r²SCAN on HSE06 geometries run on 4H-silicon carbide (P63mc, No. 186), carbon-site chlorine paired with silicon-site vanadium, 4H polytype, charge -1, spin 3/2, on the hexagonal site of C and the hexagonal site of Si, about Cs symmetry, nucleus: C with 4 Si at 1.87 to 1.89 Å, 3.3 Å from the atom with the most spin (remark: in a test radical the isotropic part was over 25% off the all-electron value) finished: carbon-13 contact hyperfine coupling = 7.90 MHz, anisotropic ¹³C HFC A_aniso (A∥ = A_iso + 2A_aniso) = 1.16 MHz
optB88-vdW//rev-vdW-DF2 run on reaction chd* → cyclo[CH2CHCHCHCHCH]* + H* on Rh(111) precovered with 1.3 hfac per nm², 1.57 nm² cell, chd: 1,3-cyclohexadiene, hfac: hexafluoroacetylacetonate (remark: the same calculation in rev-vdW-DF2 missed its lab check on clean surfaces' barriers) finished: reaction barrier measured from the adsorbed reactant = 0.34 eV
r²SCAN run on Ga_Cu substitutional defect in amorphous Cu50Ta50, mean over sites (remark: not checked against measurements; a learned potential made the glass; only 2 sites gave a value; sites were chosen for an easy hop of the host's atom) finished: E_bind to an adjacent Cu vacancy (> 0 for attraction) = 0.19 eV, E_m (hop into adjacent Cu vacancy) = 0.71 eV
r²SCAN run on amorphous Ga-Zn-O with Ga:Zn = 2:1, O atom (bonded to 2 Ga and 1 Zn; 3.03 Å from the defect) at an O vacancy (charge 0; the missing O was bonded to 2 Ga and 1 Zn; nearest metals Ga at 1.5 Å, Ga at 1.5 Å, Zn at 2.3 Å, Ga at 2.9 Å and Ga at 3.3 Å) (remark: not checked against measurements; a learned potential made the glass; with the core hole its sign may differ) finished: O 1s BE shift (initial state only) vs. mean O BE of the defect-free film = -0.17 eV, change in the atom's initial-state O 1s binding energy on introducing the defect = 0.02 eV
HSE06 run on polar orthorhombic hafnia (Pca21, No. 29), Sc(Hf)–Ta(Hf) pair, charge -1, spin 1/2, about C1 symmetry, nucleus: O with 1 Ta at 2.04 Å and 2 Hf at 2.11 to 2.14 Å, 2.04 Å from the atom with the most spin (remark: the electron may be partly the host's own) finished: ¹⁷O Fermi contact term = 3.75 MHz, electron–nuclear dipolar coupling constant T for ¹⁷O (A∥ = A_iso + 2T) = -4.39 MHz, C_Q(¹⁷O) = 2.69 MHz, asymmetry parameter η = 0.25, local spin population from Voronoi analysis = 0.044 electrons, l = 1 component of the spin population in the atom's PAW sphere = 0.007 electrons
PBEsol on HSE06 geometries run on wurtzite gallium(III) nitride (P63mc, No. 186), Mn(Ga)–V(Ga) pair, charge +1, spin 2, about C1 symmetry, nucleus: Mn with 4 N at 1.68 to 1.86 Å, part of the defect and with the most spin (remark: a state with opposed spins is lower; the ground state is unsure) finished: local spin population from Voronoi analysis = 1.746 electrons
r²SCAN+rVV10//rev-vdW-DF2 run on sublimation Ag3(C10H10F7N2)3(s) → Ag3(C10H10F7N2)3(g) (C10H10F7N2 has SMILES CC(C)(C)c1cc(C(F)(F)C(F)(F)C(F)(F)F)n[n-]1), molecular crystal, space group P21/c, 4 formula units per primitive cell, an ordered model of a disordered crystal (remark: the same calculation in rev-vdW-DF2 missed its lab check on differences between like compounds) finished: ΔE_sub (static, no vibrations) = 224.6 kJ mol⁻¹, sublimation enthalpy at 298 K from the static energy with a −2RT correction = 219.7 kJ mol⁻¹
RPBE//rev-vdW-DF2 run on decomposition of surface-bound HCOOH to surface-bound CHOH and O on Mo(321) with 1.2 coadsorbed C6H6 per nm², 1.67 nm² cell (remark: not checked against measurements) finished: energy of reaction with all species adsorbed separately = -1.11 eV
PBEsol on rescaled r²SCAN geometries run on TiAlN2 (I41/amd, No. 141), B bound to the N vacancy (remark: not checked against measurements) finished: log₁₀ c_v for 50% B trapping at 100 °C (c_v in vacancies per host atom) = -68.3, log₁₀ c_v for 50% B trapping at 400 °C (c_v in vacancies per host atom) = -37.8, log₁₀ c_v for 50% B trapping at 800 °C (c_v in vacancies per host atom) = -23.6
ωB97M-V/SMD//B3LYP-D4 run on first intermediate in the cleavage of the Zr–O bond of the ZrO2 cluster model Zr(OH)3-OZr(OH)3 by HF in aqueous solution, 1 further explicit water, etchant at 1 mol/L, a path on which the metal first binds the new group; at this point: with the bond whole and a new group other than water on the metal finished: Wiberg bond index of the Zr–O bond to the leaving group = 0.74, IAO charge on the central Zr atom = 1.73 e, charge of the departing O atom in the intrinsic atomic orbital basis = -0.85 e, Wiberg bond order (WBO) of the new zirconium–fluorine bond = 0.59
PBEsol on HSE06 geometries run on wurtzite AlN (P63mc), vanadium (V, which isn't a vacancy) on Al's site, charge 0, spin 1, about C3v symmetry, nucleus: V with 4 N at 1.96 to 2.01 Å, part of the defect and with the most spin (remark: not checked against measurements) finished: eQV_zz/h (⁵¹V) = 0.08 MHz
r²SCAN run on wurtzite CdSe, space group P6₃mc (No. 186), doped with Br at 2.78% of the Se sites (4.9×10^20 cm^-3), periodic array of neutral dopants, at the undoped r2SCAN+rVV10 lattice (remark: not checked against measurements) finished: spin-orbit-induced change in the band-filling energy E_F − E_c of the undoped host at equivalent rigid-band electron doping = 0.002 eV
RPBE//rev-vdW-DF2 run on the reaction H2O2* → 2 OH* on Ir(111) precovered with 7.8 CO per nm², 1.03 nm² cell (remark: the layer rearranges into a higher form than its reference, and a lower one may exist; it binds differently on the clean surface) finished: TS energy shift, covered minus clean surface, gas-referenced = 0.63 eV
r²SCAN run on Ge3≡Ge• dangling bond near the GeO2/Ge(001) interface, 1.5 Å into the Ge from interface 2, total charge -1, reaction: Ge-H → H in one of that atom's back bonds (remark: one path at one site in one model; not checked against measurements) finished: energy of the transition state relative to the neutral passivated site alone and an electron at the conduction edge of Ge = 1.42 eV, energy of the final state relative to the neutral passivated site alone and an electron at the conduction edge of Ge = 1.05 eV
r²SCAN run on amorphous indium gallium zinc oxide with an atomic ratio of In:Ga:Zn = 3:2:1, Ga atom (bonded to 4 O; 2.51 Å from the defect) at an O vacancy (charge +2; the missing O was bonded to 1 In, 1 Ga and 1 Zn; nearest metals In at 2.2 Å, Ga at 2.5 Å, Zn at 2.7 Å, Zn at 2.7 Å and In at 3.5 Å) (remark: not checked against measurements; a learned potential made the glass; without the cell's charged background, about 0.2 eV higher per unit of positive charge; with the core hole its sign may differ) finished: Ga 1s BE shift (initial state only) vs. mean Ga BE of the defect-free film = 0.31 eV, change in the atom's initial-state Ga 1s binding energy on introducing the defect = 0.40 eV
transition-state theory on RPBE run on isolated Pb adatom on Fe(100) (remark: the same calculation in r2SCAN+rVV10 missed its lab check on barriers) finished: site-to-site jump frequency per path along the easiest direction at 25 °C = 960000 s⁻¹, site-to-site jump frequency per path along the easiest direction at 100 °C = 1.9e+07 s⁻¹, site-to-site jump frequency per path along the easiest direction at 250 °C = 5.6e+08 s⁻¹, site-to-site jump frequency per path along the easiest direction at 400 °C = 3.7e+09 s⁻¹
one-shot HSE06 on r²SCAN+rVV10 orbitals and geometries run on slab model of the orthorhombic Pca21 Hf0.5Zr0.5O2 (001) surface (free-standing, 6 cation layers), polar axis c, Hf and Zr in alternate planes, 1×2 cell, with 2 × (OH⁻ added on the positive face and H⁺ added on the negative face), doped with 1 La for Hf and 1 F for O per 53 Å² cell, dopants in the outermost cation layer at the polarization's negative face (remark: not checked against measurements; sensitive to the arrangement of H; the k-mesh can miss a band edge) finished: ionization energy (IE) of the surface toward which the polarization points = 7.62 eV, VBM depth below the vacuum level of the negative polar face = 6.64 eV, electron affinity of the positive polar surface = 2.21 eV, χ (P⁻ surface) = 1.23 eV, calculated band gap (counting any surface states) = 5.41 eV
r²SCAN run on amorphous indium gallium zinc oxide with an atomic ratio of In:Ga:Zn = 5:1:6, O atom (bonded to 1 Ga and 3 Zn; 2.97 Å from the defect) at an O vacancy (charge +2; the missing O was bonded to 2 In and 1 Ga; nearest metals Ga at 1.8 Å, In at 2.4 Å, In at 2.6 Å, Zn at 3.2 Å and In at 3.5 Å) (remark: such values missed their lab check; a learned potential made the glass; the sign means little, as η is near 1) finished: ¹⁷O quadrupolar coupling constant C_Q = 2.70 MHz, electric field gradient asymmetry parameter = 0.98
r²SCAN ΔSCF on r²SCAN+rVV10 geometries run on clean Cu(111), surface Cu atom (bonded to 9 Cu, and to Ru of the adsorbate; level with the adsorbate-free surface's top heavy atom) beside intact adsorbed RuCpEt(CO)2, coverage 1.14 per nm² (remark: its lab check passed, but had no case like this) finished: binding energy of the Cu 2p3/2 photoemission line (zero at the Fermi level, calibrated using one measured line) = 932.65 eV, copper 2p3/2 core-electron binding energy shift (ΔCEBE) from the same level in the substrate = -0.15 eV, initial-state contribution to the substrate-referenced copper 2p3/2 binding-energy shift = -0.30 eV, screening component of the substrate-referenced copper 2p3/2 binding-energy shift = 0.15 eV
r²SCAN + Kubo-Greenwood on PBEsol geometries run on scandium trialuminide (Pm-3m, No. 221), zirconium atoms randomly occupying scandium lattice sites, 12.0 per 100 lattice sites, or 48% of the Sc sites, atoms at rest, averaged over directions (remark: the extrapolation to zero broadening is over 20% unsure) finished: residual resistivity ρ_0 = 10.6 μΩ cm, residual resistivity per unit defect concentration = 0.88 μΩ cm per % of sites
binary-encounter-Bethe (BEB) theory on G0W0 levels//ωB97X-D3(BJ) run on gaseous Zr(O)H, name: hydridooxozirconium (remark: not checked against measurements) finished: Maxwellian electron-impact ionization rate coefficient at T_e = 2 eV = 8e-16 m³/s, Maxwellian electron-impact ionization rate coefficient at T_e = 3 eV = 4.2e-15 m³/s, Maxwellian electron-impact ionization rate coefficient at T_e = 5 eV = 1.9e-14 m³/s, Maxwellian electron-impact ionization rate coefficient at T_e = 10 eV = 7.3e-14 m³/s
r²SCAN run on interstitial-type H defect near the boundary of non-crystalline Al2O3 on non-crystalline SiO2, 1.5 Å into the amorphous Al2O3 from interface 1, bonded to 1 O at charge +1, bonded to 2 Al at charge -1 (remark: one site in one model; a metastable level in HSE06; the H stays a proton, with its electrons on the stack's own atoms; its depth differs with its charge; the same calculation in HSE06 missed its lab check) finished: ε(0/-1) − E_VBM, a-Al2O3 = 1.41 eV
r²SCAN with half a core hole run on InGaZnO4 in a low-density amorphous state at 4.75 g/cm³, O atom (of a hydroxyl; neighbours Ga at 1.97 Å (which has 4 O), In at 2.14 Å (5 O), Zn at 2.47 Å (4 O); H at 0.981 Å; 0.98 Å from the defect) at interstitial H (charge +1; as a hydroxyl; nearest metals Ga at 2.4 Å, In at 2.7 Å, Zn at 2.9 Å, In at 2.9 Å and Zn at 3.2 Å) (remark: such values missed their lab check; a learned potential made the glass) finished: O K-edge absorption onset shift relative to the same atom without the defect = 2.81 eV, O K-edge XAS centroid shift vs. the same atom in the defect-free structure = 1.33 eV
r²SCAN run on amorphous Ga-Zn-O with Ga:Zn = 1:1, Zn atom (bonded to 4 O; 3.02 Å from the defect) at interstitial H (charge -1; as H on metal; nearest metals Zn at 1.6 Å, Ga at 2.1 Å, Ga at 2.4 Å, Zn at 3.0 Å and Zn at 3.1 Å) (remark: such values missed their lab check; a learned potential made the glass; usually not the lowest form at this charge) finished: zinc-67 quadrupolar coupling C_Q = 25.2 MHz, electric field gradient asymmetry parameter = 0.66